Simulation summary

| formula | symmetry | method | heat of formation [eV atom⁻¹] |
|---|---|---|---|
| Ba3O2Te | Cmcm | r²SCAN+rVV10 | -2.57 |
| TaRbTeO6 | P4122, tetragonal | DFT-HSE06 | -2.00 |
| AlCu4Ni | P-6, hexagonal | DFT-r2SCAN | -0.17 |
| ordered MgSe0.2S0.8 | R-3m, rhombohedral | r²SCAN+rVV10 | -1.62 |
| Bi3Ba7 | I4/mmm, tetragonal | r²SCAN+rVV10 | -0.85 |
| Gd7Rh17 | P-43m | DFT-r2SCAN | -0.63 |
| Na2Th2Ir5Si5 | P4/nmm | r²SCAN+rVV10 | -0.93 |
| In15Y15CaSiO48 | P1, triclinic | DFT-r2SCAN | -2.82 |
| Bi30GdLaO16Se32 | Pm, monoclinic | r²SCAN+rVV10 | -0.87 |
| NiInO3 | R3 | DFT-r2SCAN | -1.40 |
| CuGe16F31 | P1 | r²SCAN+D4 | -2.08 |
| Ti11PtO24 | Pmm2, orthorhombic | r²SCAN+U | -3.06 |
| Zr2PdZn11Ba12S28 | Fmm2, orthorhombic | HSEsol | -1.66 |
| Ag14RhI3F12 | C2/m | r²SCANh | -0.99 |
| ordered Ba0.5Sr0.5Ca2Ru4Si4 | Amm2, orthorhombic | DFT-r2SCAN | -0.71 |
| bcc elemental chromium | - | DFT-r2SCAN | 0.00 |